DFT results

Calculations on trigonal MgAs2O6 [P-31m] with r²SCAN yield a net magnetic moment of 0.00 μB per atom.

With r²SCAN, we obtain for orthorhombic Sr2PtZn3 [Fmmm] a net magnetic moment of 0.00 μB per atom.

With r²SCAN, we obtain for triclinic K4MnO4 [P-1] (remark: the magnetic order is undecided) a net magnetic moment of 0.00 μB per atom.

With r²SCAN+rVV10, we obtain for In3Te2 [R-3m] a net magnetic moment of 0.00 μB per atom.